Simulation summary

CaCu9Sn4 (I4/mcm); r2SCAN meta-GGA (remark: metallic, and in good metals electrons carry most of the heat); B/G: 2.16; longitudinal sound velocity: 4.63 km/s; shear-wave speed c_s: 2.48 km/s; Debye-averaged speed of sound: 2.77 km/s; θ_D: 326 K; minimum lattice contribution to the thermal conductivity: 0.83 W/m-K
Mg4Zn3Sb2O12 (C2/c); r2SCAN meta-GGA; B/G: 1.98; longitudinal sound velocity: 6.86 km/s; shear-wave speed c_s: 3.77 km/s; Debye-averaged speed of sound: 4.20 km/s; θ_D: 559 K; minimum lattice contribution to the thermal conductivity: 1.6 W/m-K
CsNaSe (P4/nmm); r2SCAN+rVV10; B/G: 2.11; longitudinal sound velocity: 2.98 km/s; shear-wave speed c_s: 1.60 km/s; Debye-averaged speed of sound: 1.79 km/s; θ_D: 166 K; minimum lattice contribution to the thermal conductivity: 0.34 W/m-K
Sc4AlGe7 (I-4m2); r2SCAN meta-GGA (remark: metallic, and in good metals electrons carry most of the heat); B/G: 1.40; longitudinal sound velocity: 5.56 km/s; shear-wave speed c_s: 3.36 km/s; Debye-averaged speed of sound: 3.72 km/s; θ_D: 420 K; minimum lattice contribution to the thermal conductivity: 0.98 W/m-K
Pd3PtAl3Si (R3); r2SCAN meta-GGA (remark: metallic, and in good metals electrons carry most of the heat); B/G: 2.47; longitudinal sound velocity: 5.52 km/s; shear-wave speed c_s: 2.83 km/s; Debye-averaged speed of sound: 3.17 km/s; θ_D: 390 K; minimum lattice contribution to the thermal conductivity: 1.1 W/m-K
Ti3Cu3N (Fd-3m); r2SCAN meta-GGA (remark: metallic, and in good metals electrons carry most of the heat); B/G: 2.15; longitudinal sound velocity: 6.57 km/s; shear-wave speed c_s: 3.52 km/s; Debye-averaged speed of sound: 3.93 km/s; θ_D: 506 K; minimum lattice contribution to the thermal conductivity: 1.4 W/m-K
CaMnTeO6 (P-31c); r2SCAN+U; B/G: 1.90; longitudinal sound velocity: 6.47 km/s; shear-wave speed c_s: 3.59 km/s; Debye-averaged speed of sound: 4.00 km/s; θ_D: 515 K; minimum lattice contribution to the thermal conductivity: 1.4 W/m-K
YMgCo2Ge2 (P-3m1); r2SCAN meta-GGA (remark: metallic, and in good metals electrons carry most of the heat); B/G: 1.58; longitudinal sound velocity: 5.46 km/s; shear-wave speed c_s: 3.20 km/s; Debye-averaged speed of sound: 3.55 km/s; θ_D: 417 K; minimum lattice contribution to the thermal conductivity: 1.0 W/m-K
AuSn5As4 (I4/mmm); r2SCAN meta-GGA (remark: metallic, and in good metals electrons carry most of the heat); B/G: 2.16; longitudinal sound velocity: 3.87 km/s; shear-wave speed c_s: 2.07 km/s; Debye-averaged speed of sound: 2.31 km/s; θ_D: 240 K; minimum lattice contribution to the thermal conductivity: 0.54 W/m-K
Ca3Rh4Sn2 (C2/m); r2SCAN meta-GGA (remark: metallic, and in good metals electrons carry most of the heat); B/G: 2.70; longitudinal sound velocity: 4.20 km/s; shear-wave speed c_s: 2.09 km/s; Debye-averaged speed of sound: 2.35 km/s; θ_D: 250 K; minimum lattice contribution to the thermal conductivity: 0.60 W/m-K
ZrFe3B2 (P6/mmm); r2SCAN meta-GGA (remark: metallic, and in good metals electrons carry most of the heat); B/G: 1.79; longitudinal sound velocity: 6.74 km/s; shear-wave speed c_s: 3.81 km/s; Debye-averaged speed of sound: 4.24 km/s; θ_D: 572 K; minimum lattice contribution to the thermal conductivity: 1.6 W/m-K
HfCuB (Cmcm); r2SCAN meta-GGA (remark: metallic, and in good metals electrons carry most of the heat); B/G: 1.59; longitudinal sound velocity: 5.51 km/s; shear-wave speed c_s: 3.23 km/s; Debye-averaged speed of sound: 3.58 km/s; θ_D: 460 K; minimum lattice contribution to the thermal conductivity: 1.2 W/m-K
CuVO3 (Im-3); r2SCAN meta-GGA; B/G: 2.20; longitudinal sound velocity: 8.24 km/s; shear-wave speed c_s: 4.38 km/s; Debye-averaged speed of sound: 4.90 km/s; θ_D: 691 K; minimum lattice contribution to the thermal conductivity: 2.1 W/m-K
BiZn2IrO8 (Cmmm); r2SCAN meta-GGA; B/G: 2.66; longitudinal sound velocity: 5.37 km/s; shear-wave speed c_s: 2.68 km/s; Debye-averaged speed of sound: 3.01 km/s; θ_D: 397 K; minimum lattice contribution to the thermal conductivity: 1.2 W/m-K
KGd2CuS4 (Cmcm); r2SCAN meta-GGA; B/G: 1.69; longitudinal sound velocity: 4.52 km/s; shear-wave speed c_s: 2.60 km/s; Debye-averaged speed of sound: 2.89 km/s; θ_D: 301 K; minimum lattice contribution to the thermal conductivity: 0.66 W/m-K
ZnNiSi2O6 (C2/c); r2SCAN+U; B/G: 1.73; longitudinal sound velocity: 6.73 km/s; shear-wave speed c_s: 3.84 km/s; Debye-averaged speed of sound: 4.27 km/s; θ_D: 576 K; minimum lattice contribution to the thermal conductivity: 1.6 W/m-K